Calculated properties

## orthorhombic Cl2LiNaO8 (space group #38), -1.2% biaxial strain in the (100) plane
PET-OMat-S (machine-learned potential) results
energy relative to the unstrained cell: 0.540 meV/atom
mean in-plane stress, positive in tension: -0.570 GPa

## zinc-blende SiGe (space group F-43m), +0.8% biaxial strain in the (110) plane
GGA-PBE results
energy relative to the unstrained cell: 1.499 meV/atom
mean in-plane stress, positive in tension: 1.355 GPa

## Mo2SSe2Te (space group Cm), +2.4% uniaxial strain along [001], other dimensions held
PET-OMAD-S+D3(BJ) (machine-learned potential) results
energy relative to the unstrained cell: 6.076 meV/atom
uniaxial stress, positive in tension: 4.087 GPa

## orthorhombic O5PW (space group #62), -1% uniaxial strain along [010]
PET-OMAD-S (machine-learned potential) results
energy relative to the unstrained cell: 0.711 meV/atom
uniaxial stress, positive in tension: -1.609 GPa

## InGaSb2 (space group P3m1), -4.5% uniaxial strain along [0001], other dimensions held
GGA-PBEsol results
energy relative to the unstrained cell: 20.63 meV/atom
uniaxial stress, positive in tension: -4.735 GPa

## orthorhombic AsGa2P (space group #31), +0.8% uniaxial strain along [010]
GGA-PBEsol results
energy relative to the unstrained cell: 0.478 meV/atom
uniaxial stress, positive in tension: 0.980 GPa

## rhombohedral AlGa4InP6 (space group #146), +2% biaxial strain in the (0001) plane, other dimensions held
r²SCAN+D3(BJ) results
energy relative to the unstrained cell: 10.63 meV/atom
mean in-plane stress, positive in tension: 3.936 GPa

## trigonal MgSSeZn (space group #156), +3% biaxial strain in the (0001) plane
GGA-PBE results
energy relative to the unstrained cell: 11.90 meV/atom
mean in-plane stress, positive in tension: 2.678 GPa

## Mo2NbSe8Ta, freestanding sheet, +1.5% uniaxial strain in its plane, at right angles to a shortest lattice vector
SevenNet-l3i5 (machine-learned potential) results
energy relative to the unstrained cell: 1.508 meV/atom
uniaxial stress, positive in tension: 0.961 N/m

## orthorhombic Al2CoNi (space group #25), +1% uniaxial strain along [001], other dimensions held
PET-MAD-S 1.6 (machine-learned potential) results
energy relative to the unstrained cell: 1.091 meV/atom
uniaxial stress, positive in tension: 2.667 GPa

## monoclinic Ge13Sn (space group #8), -2% biaxial strain in the (010) plane
GGA-PBE results
energy relative to the unstrained cell: 8.554 meV/atom
mean in-plane stress, positive in tension: -2.803 GPa

## tetragonal Al3RhRu4Ti2 (space group #99), -2.25% biaxial strain in the (110) plane, other dimensions held
GGA-PBEsol results
remark: doubtful
energy relative to the unstrained cell: 25.20 meV/atom

## monoclinic BiSb3Se4Te2 (space group #6), +2.4% biaxial strain in the (001) plane, other dimensions held
PBE+D3 results
energy relative to the unstrained cell: 9.341 meV/atom
mean in-plane stress, positive in tension: 1.997 GPa

## w-boron nitride, +0.5% uniaxial strain along [0001]
GGA-PBE results
energy relative to the unstrained cell: 0.461 meV/atom
uniaxial stress, positive in tension: 4.903 GPa

## tetragonal MgO4Pb3 (space group #107), +0.75% biaxial strain in the (001) plane
rev-vdW-DF2 results
energy relative to the unstrained cell: 0.780 meV/atom
mean in-plane stress, positive in tension: 0.875 GPa

## trigonal CN2Ti2Zr (space group #156), +2% uniaxial strain along [1-100], other dimensions held
PET-OMat-S (machine-learned potential) results
energy relative to the unstrained cell: 5.854 meV/atom
uniaxial stress, positive in tension: 8.516 GPa

## tetragonal F4ScTl (space group #123), +3% uniaxial strain along [001]
DFT-LDA results
energy relative to the unstrained cell: 3.194 meV/atom
uniaxial stress, positive in tension: 2.405 GPa

## rhombohedral HfLi2MoO6 (space group #146), +1.6% biaxial strain in the (0001) plane
revPBE results
energy relative to the unstrained cell: 5.014 meV/atom
mean in-plane stress, positive in tension: 3.976 GPa

## 4H-SiC (space group P63mc), +1.5% biaxial strain in the (0001) plane
GGA-PBE results
energy relative to the unstrained cell: 8.192 meV/atom
mean in-plane stress, positive in tension: 8.172 GPa

## red mercury(II) iodide, +1.2% biaxial strain in the (001) plane
PBE+D3(BJ) results
energy relative to the unstrained cell: 0.650 meV/atom
mean in-plane stress, positive in tension: 0.216 GPa

## trigonal lutetium trifluoride (space group #164), +4.5% shear strain between [1-100] and [11-20]
DFT-LDA results
energy relative to the unstrained cell: 5.795 meV/atom
shear stress: 3.090 GPa

## tetragonal HfNi2Si2 (space group #139), +2.4% biaxial strain in the (001) plane
PET-OMAD-S (machine-learned potential) results
energy relative to the unstrained cell: 7.461 meV/atom
mean in-plane stress, positive in tension: 3.941 GPa

## Ba2ZrPbO6 (space group Fm-3m), -1% biaxial strain in the (001) plane
GGA-PBEsol results
energy relative to the unstrained cell: 3.034 meV/atom
mean in-plane stress, positive in tension: -3.224 GPa

## tetragonal Ba2O6RuTa (space group #123), +1% biaxial strain in the (001) plane
PET-OMat-S (machine-learned potential) results
energy relative to the unstrained cell: 2.939 meV/atom
mean in-plane stress, positive in tension: 3.414 GPa

## orthorhombic AlB2N2P (space group #44), -3.6% biaxial strain in the (001) plane
SevenNet-l3i5 (machine-learned potential) results
remark: doubtful: it relaxed to a cell whose proportions differ from the given one's by over 8%
energy relative to the unstrained cell: 22.28 meV/atom
mean in-plane stress, positive in tension: -7.344 GPa

## orthorhombic Al2InN3 (space group #36), +3% biaxial strain in the (001) plane
GGA-PBE results
energy relative to the unstrained cell: 23.24 meV/atom
mean in-plane stress, positive in tension: 9.707 GPa

## rhombohedral BiSbTe3 (space group #160), +1.5% uniaxial strain along [1-100], other dimensions held
PBE+D3(BJ) results
energy relative to the unstrained cell: 1.728 meV/atom
uniaxial stress, positive in tension: 1.121 GPa

## trigonal Ge2Si (space group #156), -0.75% uniaxial strain along [11-20]
GFN1-xTB (tight binding) results
energy relative to the unstrained cell: 0.436 meV/atom
uniaxial stress, positive in tension: -0.791 GPa

## scandium aluminate perovskite, +0.75% biaxial strain in the (010) plane
PET-OMat-S (machine-learned potential) results
energy relative to the unstrained cell: 1.305 meV/atom
mean in-plane stress, positive in tension: 2.870 GPa

## rhombohedral CoCs2F6Li (space group #166), -1% biaxial strain in the (0001) plane
SevenNet-0 (machine-learned potential) results
energy relative to the unstrained cell: 0.574 meV/atom
mean in-plane stress, positive in tension: -0.581 GPa

## Cu2GaAlO4 (space group C2/m), -1.5% biaxial strain in the (001) plane
PET-OMat-S (machine-learned potential) results
energy relative to the unstrained cell: 5.856 meV/atom
mean in-plane stress, positive in tension: -5.709 GPa

## rhombohedral Cd2SeTe (space group #160), +1.2% biaxial strain in the (0001) plane
bond-order (force field) results
energy relative to the unstrained cell: 2.381 meV/atom
mean in-plane stress, positive in tension: 0.995 GPa